Within r2SCAN+rVV10, a Ti atom (in C9H21O6Ti; bonded to 3 O, and to 2 O of the surface) of the adsorbed product of the step O-Ti(OiPr)3* + O3 → O-Ti(OiPr)2(OCMe2-OOOH)* (earlier: Ti(OiPr)4 binds at O-H and loses OiPr as iPrOH) on hydroxylated anatase TiO2(001), with 4.7 terminal OH per nm² (coverage 0.78 per nm²) (remark: the real surface's full reconstruction is left out; the product may have lower forms) is found to have a Ti-O bond length (min) of 1.79 Å, a maximum Ti–O bond length of 1.89 Å, a closest Ti–O contact distance to the surface of 1.87 Å, a longest Ti–O bond length to the surface of 2.20 Å and a height h above the top non-H atom of the adsorbate-free slab of 1.3 Å.